DFT results

compound, system, theory, remark, result
freestanding (110)-oriented rutile SnO2 (P42/mnm) film 6 cation layers thick, "(2×1) surface supercell, unpassivated, 2 Al_Sn + 1 V_O per 43 Å², dopants in the top cation layer", PBEsol on r2SCAN+rVV10 geometries, not checked against measurements, solution energy (taking up corundum and giving off rutile SnO2) 0.780 eV per Al; change in vacuum-level offset upon doping (face nearer the dopants minus far face) 0.05 eV
"freestanding (111)-oriented ZrO2 thin film 6 cation layers thick, cut from the ferroelectric orthorhombic Pca2_1 phase", "P ∥ c, 1 × (OH⁻ at +P, H⁺ at −P), 2 Al_Zr + 1 V_O per 46 Å² cell, dopants mid-film", PBEsol on r2SCAN+rVV10 geometries, not checked against measurements, solution energy relative to corundum and monoclinic ZrO2 1.186 eV per Al